SiMe3(NMe2) adsorbed on fluorinated bixbyite In2O3(111), with 3.4 bridging F per nm², coverage 0.56 per nm², intact / r2SCAN+rVV10 / shortest bond from adsorbate N to surface In: 2.52 Å / largest change in Si-N bond length on adsorption: 0.097 Å / largest change in C-N bond length on adsorption: 0.035 Å / largest change in Si-C bond length on adsorption: -0.017 Å
In(NMe2)3 adsorbed on bare amorphous InGaZnO4, non-dissociative adsorption, θ = 0.86 nm⁻² / r2SCAN+rVV10 (remark: one small patch, and a learned potential made the glass) / shortest bond from adsorbate N to surface In: 2.26 Å / shortest bond from adsorbate In to surface O: 2.15 Å / shortest bond from adsorbate N to surface Ga: 2.12 Å / shortest bond from adsorbate N to surface Zn: 2.03 Å / largest change in In-N bond length on adsorption: 0.269 Å / largest change in C-N bond length on adsorption: 0.029 Å